Simulation summary

Compound	Symmetry	Case	Theory	Remark	Result
silicon phosphide (SiP)	-	aluminum substituting for silicon in a sheet, substituted fraction x = 1/32	HSEsol	doubtful	conduction band minimum below the vacuum level 5.77 eV
trinickel phosphide (Ni3P)	-	(001)-oriented film, approximately 10 Å thick, with Co on the outermost Ni sites	PBEsol+DMFT	-	maximum PM-phase persistent d-shell moment 0.789 μ_B; maximum equal-time d-shell moment 1.514 μ_B; effective mass enhancement 1.978
ZnPd2Pt9	P4/mmm, No. 123	neutral vacancy on the zinc sublattice, 48-site supercell, all Δμ = 0 relative to the elemental phases	PBEsol	-	formation energy E_f 2.33 eV
C15 Co2Ta	-	chromium substituting for tantalum, substituted fraction x = 1/8	PBEsol	-	electronic density of states near the Fermi level (within about 0.4 eV) 1.396 states/eV per atom; degree of spin polarisation around EF -10.38 %; net magnetic moment of the simulation cell (spin only) 7.333 μ_B; largest on-site spin moment 2.128 μ_B
Mn2YGeSi	I4mm, No. 107	(100) surface, 7.7 Å thick	PBEsol	-	total magnetic moment per atom 0.80 μ_B/atom
Zr2Sc2SeS5	Pm, No. 6	-	PBEsol	-	electronic density of states near the Fermi level (within about 0.4 eV) 0.286 states/eV per atom; Hill shear modulus 37.99 GPa; polycrystalline Young's modulus (Hill) 89.54 GPa; Γ-point frequency of the computational cell's topmost phonon branch 351.1 cm-1; E_mix (ref. ScZrSe3 and ScZrS3, both P-6c2) 2.066 meV per atom; Poisson's ratio νH in the Hill approximation 0.178
Sn2CdBeAs4	I-4, No. 82	(100) surface, 11.6 Å thick	r²SCAN+rVV10	-	valence band maximum below the vacuum level 4.92 eV
Ta3Li2N5	C2/m, No. 12	(110) surface, 7.7 Å thick	r2SCAN	-	valence band maximum below the vacuum level 2.95 eV
AlIn2PSb2	I-4m2, No. 119	-	PET-OMat-S (machine-learned potential)	-	lowest zone-center optical phonon frequency (negative if imaginary) 46.11 cm-1
Zr3Se2	I4/mmm, No. 139	-	HSE06	-	electronic density of states near the Fermi level (within about 0.4 eV) 0.283 states/eV per atom
Al4NiRu3	Pmmm, No. 47	cobalt substituting for nickel, 16.7% Co-doped	PBEsol	-	electronic density of states near the Fermi level (within about 0.4 eV) 0.581 states/eV per atom
MoTaSSe3	P3m1, No. 156	neutral tantalum interstitial, 48 atoms/cell	LDA	-	electronic density of states near the Fermi level (within about 0.4 eV) 0.338 states/eV per atom